First-principles data

BEEF-vdW gives In substituting for Ta (7-fold site) in Ta3B4 [Immm] (1 in 15) (remark: doubtful: it includes the strain energy of another functional's geometry) a substitutional energy of 4.6 eV.
r2SCAN+D3(BJ) gives a neutral selenium-on-tin antisite in SnGeSe4 [Pc] (36-atom supercell, elemental reference states) (remark: doubtful: it includes the strain energy of another functional's geometry) a formation energy E_f of 2.7 eV.
HSE12s gives the (1 1 0) surface of Ag2BiSbSe4 [Imma] (8.6 Å thick film) an E_vac − E_VBM of 4.8 eV.
HSE06+D3(BJ) gives substitutional cadmium on the antimony site in paraelectric antimony sulfoiodide (on 1 of 8 sublattice sites) (remark: doubtful: the run may have ended in a false, metastable or unconverged electronic or spin state) a calculated largest energy gap near the Fermi level of 2.099 eV and a calculated energy gap between occupied and unoccupied states of 0.000 eV. Experiment gives undoped SbSI (paraelectric, Pnma) an optical gap of 1.95 eV (300 K, optical absorption edge).
DFT-PBEsol predicts that the (100) surface of RuFeIr3 [C2/m] (9.7 Å film) has a near-Fermi-level density of states (DOS, window half-width ≈ 0.2 eV) of 1.170 states/eV per atom, a spin polarisation in the vicinity of the Fermi level of -1.18 % and a maximum spin magnetic moment on a single atom of 2.550 μ_B.
DFT (r2SCAN) gives a neutral titanium-site vacancy (site 6 of 6) in Ti6PtNiSi8 [Pm] (32-atom supercell) a mean outward displacement of first-shell atoms from the defect site of -0.090 Å and a largest host-atom relaxation distance of 0.148 Å.
DFT-PBEsol predicts that a (100) film of CaAu2In2 (about 9 Å thick (on the ordered crystal's own axes), with Si for the outermost In) has a near-Fermi-level density of states (DOS, window half-width ≈ 0.2 eV) of 0.537 states/eV per atom.
TM predicts that SrCaZr2O6 [I-42m] has an energy of mixing ΔE_mix (reference states: SrZrO3 and CaZrO3, both in space group I4/mcm) of -0.782 meV per atom.
DFT-PBEsol predicts that the (100) surface of Y5Bi4Se [I4/m] (14.5 Å film) has a near-Fermi-level density of states (DOS, window half-width ≈ 0.2 eV) of 0.251 states/eV per atom.
DFT-PBEsol predicts that the (11-20) surface of lanthanum fluorosulfide [P-6m2] (16.4 Å thick film) has a specific surface energy of 0.9 J/m2.
SevenNet-0 (machine-learned potential) predicts that a neutral barium-site vacancy (12-fold site) in 6H hexagonal perovskite Ba3SrTa2O9 (30-atom supercell, elemental reference states) has a formation energy E_f of 7.6 eV.
DFT (r2SCAN) predicts that La4Pt [I4/m] has a near-Fermi-level density of states (DOS, window half-width ≈ 0.4 eV) of 1.249 states/eV per atom.